aminated m-HfO2(001) with 3.8 bridging NH2/nm² and 3.8 bridging OH/nm², surface Hf atom (bonded to 5 O and N, and to Cl of the adsorbate; 1.2 Å below the adsorbate-free surface's top heavy atom) beside reacted Cl2 (split into Cl (on Hf) and Cl (on N)), surface concentration Γ = 0.95 nm⁻² by r²SCAN ΔSCF on r²SCAN+rVV10 geometries (remark: its lab check passed, but had no case like this; the surface is metastable, as it has a lower form; its calibration, in a metal, may not carry over; other products may be lower; less sure for a transition metal in a compound) -> Hf 4f7/2 core ionization energy (relative to the vacuum level of the surface with no adsorbate, calibrated using one experimental peak) 20.96 eV